Computed values

At the DFT-PBEsol level, a neutral native P interstitial (Pᵢ) in BaPt₂P₂ [I4/mmm] (25 atoms/cell) shows an electronic density of states near the Fermi level (within about 0.4 eV) of 0.408 states/eV per atom.